Simulation summary

We ran r2SCAN meta-GGA on Ba2 O7 Zn5 [Cmc21] and found that its bulk modulus K is 108 GPa. When O3 Sc1 Tm1 [R-3] is calculated with r2SCAN meta-GGA, the bulk modulus K is 176 GPa. We ran r2SCAN+rVV10 on B2 Be2 H1 O7 Y1 [C2] and found that its bulk modulus K is 95 GPa. When Nb2BS MAX phase is calculated with r2SCAN meta-GGA, the bulk modulus K is 191 GPa. When B2 Cs2 O6 Sc1 Tl1 [P21] is calculated with r2SCAN meta-GGA, the bulk modulus K is 31 GPa. We ran r2SCAN+U on Ni2PtGeO6 [R3] and found that its bulk modulus K is 225 GPa. We ran r2SCAN meta-GGA on B1 Li1 Si3 [Pnma] and found that its bulk modulus K is 93 GPa. We ran r2SCAN meta-GGA on O1 Sn3 Zr5 [P63/mcm] and found that its bulk modulus K is 130 GPa. We ran r2SCAN meta-GGA on Ge1 Sn1 Te2 [Pmc21] and found that its bulk modulus K is 19 GPa. We ran r2SCAN meta-GGA on Ga1 Ge1 Li1 O6 Ti1 [Cm] and found that its bulk modulus K is 164 GPa. When Br4 Cl2 Lu1 Sc1 [C2/m] is calculated with r2SCAN+rVV10, the bulk modulus K is 21 GPa. We ran r2SCAN+D4 on Bi6 Pt1 Te2 [P-3m1] and found that its bulk modulus K is 36 GPa.